crystal	system	theory	remark	lowest principal value of the saddle's elastic dipole less the ground state's orientation average (positive if it expands the crystal) [eV]	middle principal value of the saddle's elastic dipole less the ground state's orientation average (positive if it expands the crystal) [eV]	highest principal value of the saddle's elastic dipole less the ground state's orientation average (positive if it expands the crystal) [eV]
m-hafnium oxide	diffusion of O-site C via O vacancies, path: the lowest for long-range travel along one line, charge 0	PBEsol	not checked against measurements	-10.0	12.3	17.5
4H-silicon carbide	migration of the Al interstitial, path: the lowest for long-range travel within one plane, charge +1	r²SCAN	a rival form or path lies close; not checked against measurements	-12.4	-3.7	20.1
alpha-alumina	migration of the Zr interstitial, path: the lowest for long-range travel along one line, charge +2	HSE06	a rival form or path lies close; not checked against measurements	-2.3	1.5	9.2
baddeleyite (zirconia)	migration of the W interstitial, path: the lowest for long-range travel along one line, charge +2	HSE06	a rival form or path lies close; not checked against measurements	0.6	10.2	16.9